Calculated properties

When neutral He at an interstitial site ($\mathrm{He_{i}}$) in intermetallic Yb$_{3}$Pd$_{4}$ in R-3 (Pd-rich case, periodic cell with 28 atoms) is calculated with MACE-MPA-0 (machine-learned potential), the formation energy is 0.22 eV.
When a neutral Zn monovacancy ($\mathrm{V_{Zn}}$) (5-fold site) in intermetallic Ca$_{2}$Cu$_{4}$Zn$_{3}$Al in P-4m2 (supercell size: 30 atoms, reference: pure elements) is calculated with PBEsol (remark: doubtful), the formation energy is 1.03 eV.
We ran r²SCAN on a neutral Co monovacancy ($\mathrm{V_{Co}}$) (11-fold site) in hafnium cobalt silicide (Hf$_{2}$Co$_{12}$Si$_{7}$) in P-6 (supercell size: 42 atoms, reference: pure elements) (remark: doubtful: the cells may be in different spin or electronic states, so their differences needn't come from the stated change) and found that its formation energy is 0.82 eV.
We ran mBEEF on a neutral H interstitial in V3C2 in R-3c (40-atom cell, V-rich) (remark: doubtful: it includes the strain energy of another functional's geometry) and found that its formation energy is 0.01 eV.
When a neutral F monovacancy ($\mathrm{V_{F}}$) (2-fold site) in PdHF$_{6}$ in C2/m (supercell size: 32 atoms, reference: pure elements) is calculated with r²SCAN+D3(BJ), the formation energy is 2.27 eV.
We ran rVV10 on neutral antisite S on the Ge sublattice ($\mathrm{S_{Ge}}$) (6-fold site) in ordered GeSb$_{2}$S$_{0.5}$Te$_{3.5}$ in Cm (supercell size: 42 atoms, reference: pure elements) and found that its formation energy is 1.05 eV.
We ran r²SCAN+rVV10 on a neutral Ni monovacancy ($\mathrm{V_{Ni}}$) (site 3 of 3) in intermetallic MoNi$_{7}$ in P-6m2 (Mo-rich case, periodic cell with 24 atoms) and found that its formation energy is 1.80 eV.
When neutral O at an interstitial site ($\mathrm{O_{i}}$) in intermetallic Mg$_{5}$AgZn$_{2}$ in Fmmm (supercell size: 32 atoms, reference: pure elements) is calculated with r²SCAN, the formation energy is -3.80 eV.
When a neutral H interstitial in CrMnFeGa in F-43m (32-atom cell, from the pure elements) is calculated with PBEsol, the formation energy is 0.58 eV.
We ran BEEF-vdW on a neutral Pt monovacancy ($\mathrm{V_{Pt}}$) (site 3 of 3) in intermetallic Pt$_{5}$Ag$_{3}$ in Cmmm (Pt-rich case, periodic cell with 32 atoms) (remark: doubtful: it includes the strain energy of another functional's geometry) and found that its formation energy is 0.71 eV.
When neutral He at an interstitial site ($\mathrm{He_{i}}$) in intermetallic Ca$_{3}$MgIn$_{12}$ in P4/mmm (supercell size: 32 atoms, reference: pure elements) is calculated with PBEsol (remark: doubtful), the formation energy is 1.82 eV.
When neutral antisite B on the Be sublattice ($\mathrm{B_{Be}}$) (11-fold site) in beryllium boride (Be$_{4}$B) in P4/nmm (B-rich case, periodic cell with 40 atoms) is calculated with PET-OMat-S (machine-learned potential), the formation energy is 1.03 eV.
When neutral H at an interstitial site ($\mathrm{H_{i}}$) in zinc blende BePo (Be-rich case, periodic cell with 32 atoms) is calculated with HSE06 (remark: doubtful: it includes the strain energy of another functional's geometry), the formation energy is 2.43 eV.
When a neutral Sn monovacancy ($\mathrm{V_{Sn}}$) (5-fold site) in lead cadmium tin sulfide (Pb$_{2}$CdSn$_{3}$S$_{6}$) in P-1 (supercell size: 36 atoms, reference: pure elements) is calculated with HSE06 (remark: doubtful: it includes the strain energy of another functional's geometry), the formation energy is 0.78 eV.
When a neutral Nb monovacancy ($\mathrm{v_{Nb}}$) (site 3 of 3) in tantalum niobium vanadium nitride (TaNb$_{3}$VN$_{5}$) in Amm2 (supercell size: 50 atoms, reference: pure elements) is calculated with PET-OMat-S (machine-learned potential), the formation energy is 3.16 eV.
We ran r²SCAN on a neutral Co vacancy in CoCuAl3 in R3m (35-atom cell, from the pure elements) (remark: doubtful) and found that its formation energy is 1.15 eV.